Calculated properties

crystal	space group	system	method	volume [Å³/atom]
SnSiP2	I-42d	-	PBEsol	20.7
Mg4SnTe4Se	Cm	-	HSE06	33.9
HgZn2S2Se	P3m1	-	LDA	21.3
monoclinic NbAl$_6$	C2/m	+0.8% strain applied along the [001] axis	PBEsol	16.4